First-principles data

Q: What does GGA-PBEsol give for Er substituting for Ti in cubic TiS2 [Fd-3m] (1 in 16) (remark: doubtful)?
A: The total magnetization of the cell is 3.156 μB and the highest spin moment of any atom is 2.726 μB.

Q: What does PBEsol+D3(BJ) give for a Bi dopant on a S site (BiS) in orthorhombic silicon disulfide (on 1 of 32 sublattice sites)?
A: The total magnetization of the cell is 1 μB and the highest spin moment of any atom is 0.375 μB.

Task: estimate the GGA-PBEsol result for a Cd dopant on a vanadium site (Cd(V)) in L12 VPd3 (on 1 of 8 sublattice sites) (remark: doubtful).
Answer: total magnetization of the cell 6.38 μB

Task: estimate the rev-vdW-DF2 result for a neutral I vacancy defect (VI) (site 1 of 3) in rhombohedral Ca2 I6 Pb1 [R-3m] (36-atom simulation cell).
Answer: total magnetization of the cell 1 μB and highest spin moment of any atom 0.050 μB

Q: What does GGA-PBEsol give for a Co dopant on a Mg site (CoMg) in akimotoite (magnesium metasilicate) (on 1 of 8 sublattice sites)?
A: The total magnetization of the cell is 3 μB and the highest spin moment of any atom is 2.486 μB.

Q: What does GGA-PBEsol give for tetragonal C27 Nb2 Si25 [I-4m2] (intermediate pair configuration) (remark: doubtful: the moment doesn't fit the electron count, so bands are partly filled on this k-mesh)?
A: The total magnetization of the cell is 0.518 μB and the highest spin moment of any atom is 0.101 μB.

Q: What does TM give for a Cd dopant on an Al site (CdAl) (site 1 of 2) in monoclinic Al1 As4 In3 [Pm] (on 1 of 4 sublattice sites) (remark: doubtful)?
A: The total magnetization of the cell is 0.250 μB and the highest spin moment of any atom is 0.040 μB.

Q: What does M06 give for a neutral Sb vacancy defect (VSb) (site 3 of 3) in trigonal As3 B4 Ga2 Sb3 [P3m1] (36-atom simulation cell) (remark: doubtful)?
A: The total magnetization of the cell is 0.000 μB and the highest spin moment of any atom is 0.044 μB.

Task: estimate the LAK result for a vanadium dopant on a Si site in 3C-silicon carbide (x_V = 6.25%).
Answer: total magnetization of the cell 1 μB and highest spin moment of any atom 0.999 μB

Task: estimate the r2SCAN+D4 result for neutral interstitial Li (Li(i)) in rhombohedral Be3 Cd1 S7 Zn3 [R3m] (42-atom simulation cell) (remark: doubtful).
Answer: total magnetization of the cell 0.000 μB and highest spin moment of any atom 0.000 μB

Q: What does PBEsol+SOC give for a neutral Si vacancy defect (VSi) in monoclinic Mg1 O8 Si2 Zn3 [C2] (28-atom simulation cell)?
A: The total magnetization of the cell is 3.999 μB, the highest spin moment of any atom is 0.704 μB and the maximum on-site orbital magnetic moment (absolute value) is 0.009 μB.

Q: What does r2SCAN+rVV10 give for a Fe dopant on a Co site (FeCo) (next to 6 Co, 2 Pd and 4 Pt) in tetragonal Co5 Pd1 Pt2 [I4/mmm] (on 1 of 20 sublattice sites) (remark: doubtful: the cells may differ in a second way, such as a distortion that only some of them made, so their differences needn't come from the stated change)?
A: The total magnetization of the cell is 45.78 μB.